Calculated properties

We ran HSE06 hybrid DFT on CdHg3Te4 in P-4m2 and found that its calculated direct band gap is 0.274 eV. We ran PET-OMAD-S+D3(BJ) (machine-learned potential) on Li2ZnI4 in Cmmm (remark: without LO-TO splitting) and found that its highest Γ-point phonon frequency is 327 1/cm. When Hf3Au6Zn2Ga in Immm, orthorhombic is calculated with r2SCAN meta-GGA, the heat of formation is -0.45 eV atom⁻¹. When TaPt2SSe5 in P3m1, trigonal (+1.6% biaxial strain in the (0001) plane) is calculated with r²SCAN+D3(BJ), the relative change in the (0001) interplanar spacing is -2.256 %. When Hf2Zr2O in P4/mmm, tetragonal is calculated with AM05, the atomic volume is 17.9 Å^3/atom. We ran PET-OMat-S+D3(BJ) (machine-learned potential) on Cu2Sc2STe3 in C2, monoclinic and found that its heat of formation is -0.85 eV atom⁻¹. When MgPbC4N4S4 in I-4, tetragonal (on the lattice of MgHgC4N4S4) is calculated with DFT-LDA (remark: doubtful: it relaxed to a cell whose proportions differ from the given one's by over 8%), the calculated direct band gap is 2.312 eV. When Zn5NiO6 in C2/m (+3% shear strain between [100] and [010]) is calculated with DFT (PBEsol), the highest spin moment of any atom is 1.529 μB, the energy relative to the unstrained structure is 1.891 meV atom⁻¹ and the shearing stress is 2.112 GPa. When VGeO4 in I-4, tetragonal (-2% uniaxial strain along [001]) is calculated with HSE06 hybrid DFT, the highest spin moment of any atom is 0.798 μB. We ran DFT (PBEsol) on PbCdSn2Se4 in P2/m, monoclinic (+1.6% biaxial strain in the (001) plane, other dimensions held) and found that its min. optical phonon freq. at Γ (imag. as negative) is 19.20 1/cm. We ran DFT (PBEsol) on CaMg7Se8 in F-43m and found that its average ε∞ is 4.678, its Tr(κL)/3 at 300 K is 5.035 W/(m K), its directionally averaged lattice thermal conductivity at 300 K without isotope scattering is 5.205 W/(m K), its orientationally averaged refractive index in the long-wavelength limit is 2.163 and its birefringence Δn (ne − no) is 0.000. When Ba2SrNa in Cmmm (on the lattice of Ba2SrCa) is calculated with rSCAN (remark: doubtful), the avg. Fermi velocity vF is 2.738 10⁵ m/s.